Calculated properties

Calculations on layered hexagonal (held flat) GaN with In on 33.3% of the cation sites (clamped to the wurtzite phase's (0001) plane at +2% biaxial strain, one quasi-random Ga32In16N48 cell) with r2SCAN meta-GGA (remark: not checked against measurements) yield a film energy relative to the wurtzite-type film of 423.1 meV per formula unit.
Calculations on Sc-doped layered hexagonal GaN (33.3% of cation sites, layers held flat) (film constrained in plane to the (0001) net of the wurtzite phase, equibiaxial strain +3%, alloy modeled by one Ga₃₂Sc₁₆N₄₈ SQS) with r2SCAN meta-GGA (remark: not checked against measurements) yield a film energy relative to the wurtzite-type film of 184.3 meV per formula unit.